First-principles data

Within r²SCAN0, BaSrHf2O6 [Fm-3m, no. 225] (remark: doubtful: it includes the strain energy of another functional's geometry) is found to have a relative energy vs. the P4/mmm ordering with 33% heteroatomic pairs of 4.634 meV per atom.